Simulation summary

crystal; symmetry; system; functional; remark; substitution energy [eV]
PtS; P42/m; W_Pt defect (site 3 of 3), substituted fraction x = 1/16; rVV10; doubtful: it includes the strain energy of another functional's geometry; 2.39